Calculated properties

Within r2SCANh, VIrO₅ [C2/c, No. 15] is found to have a largest atomic moment of 0.54 μB and a magnetisation of 0.00 T.